LiInRh4O8 (F-43m), neutral F interstitial, 28-atom cell, from the pure elements by DFT-PBEsol → E_form -1.27 eV
rhombohedral RuCuZn₂ intermetallic (R3̄m) by DFT-PBEsol → ΔHf 0.01 eV per atom
MgZrCo4 (F-43m), In substituting for Mg, 1 in 4 by hybrid DFT (HSE06) (remark: doubtful) → total spin magnetic moment of the cell 25.12 μ_B
hexagonal zirconium antimonide Zr₅Sb₃ (P6₃/mcm), neutral Zr vacancy defect (8-fold site), supercell size: 32 atoms, chemical potential limit: Zr-rich by hybrid DFT (HSE06) (remark: doubtful: it includes the strain energy of another functional's geometry) → E_form 1.28 eV
monoclinic Ge₂S₃Sn₄Te₃ (Pm), neutral H at an interstitial site, vs. pure elements, 24 atoms/cell by DFT-PBEsol → E_form 1.12 eV
triclinic BiO₄Ta, substitutional K on the Bi site (site 2 of 2), 1 out of 4 by hybrid DFT (HSE06) → unit-cell parameter a 5.433 Å, lattice parameter b 7.989 Å, length of lattice vector c 7.639 Å, average bond length at the dopant site (7 nearest neighbors) 2.695 Å, relative change in mean atomic volume -1.254 %
monoclinic AsPSr₂Zn (P2₁/m) by hybrid DFT (HSE06) → computed min. direct gap 1.146 eV
KAg2SbSe4 (I-42m), (100) surface, 10.5 Å film by DFT (r2SCAN) → electron affinity χ 4.17 eV
orthorhombic barium strontium oxide Ba₂Sr₂O₃ (Cmm2) by DFT (r2SCAN) (remark: doubtful) → me* 0.35 m_0
rhombohedral YRhZn₃Cd intermetallic (R3m) by PET-OMat-S (machine-learned potential) → G_VRH 46.38 GPa, VRH-averaged elastic modulus E 117.1 GPa, max. Γ phonon freq. (computed cell) 277.9 cm-1, energy of mixing ΔE_mix (reference states: YRhZn₄ and YRhCd₄, both in space group F4̄3m) 30.56 meV per atom, isotropic Poisson ratio (VRH) 0.263, isotropic aggregate VP 4.245 km/s
Mo2RuAl5 (P4/mmm) by TPSS → electronic density of states near the Fermi level (within about 0.4 eV) 0.700 states/eV per atom
hexagonal AlAsC₂Mn₄(112̄0) surface (P6̄m2), 7.3 Å thick film by DFT-PBEsol → mean nearest-neighbour (NN) spacing 2.051 Å, z_max − z_min of the slab's atomic positions 6.675 Å, min. internuclear distance 1.840 Å
monoclinic magnesium cadmium zinc oxide Mg₄CdZnO₆ (C2/m) by GW (G₀W₀@r2SCAN) → computed largest energy gap near the Fermi level 4.591 eV, computed E_LUMO − E_HOMO 4.591 eV
orthorhombic Cu₂S₃Si (Cmc2₁), substitutional Br on the S site (next to 3 Cu and 1 Si), 1 out of 18 by hybrid DFT (HSE06) → unit-cell parameter a 11.05 Å, lattice parameter b 6.434 Å, length of lattice vector c 6.164 Å, average bond length at the dopant site (4 nearest neighbors) 2.637 Å, relative change in mean atomic volume 2.187 %
hexagonal lanthanum rhodium arsenide La₂RhAs₂ (P6₃/mmc) by HSE12 → computed band-gap energy 0.00 eV
monoclinic magnesium manganese fluoride MgMnF₄ (P2₁/c), substitutional O on the F site (next to 1 Mg and 2 Mn), 1 out of 24 by DFT (r2SCAN) (remark: doubtful) → computed largest energy gap near the Fermi level 1.417 eV